Computed values

Formula & Symmetry & Case & Theory & Result \\
\hline
InGa$_2$AlSb$_4$ & #156 & - & MGGAC & mean electron effective mass 0.16 m_e \\
LaCu2Ga3 & P6/mmm & +1.6% biaxial strain in the (10-10) plane, other dimensions held & DFT (PBEsol) & lowest optical phonon at the zone centre (negative if imaginary) 75.25 cm⁻¹ \\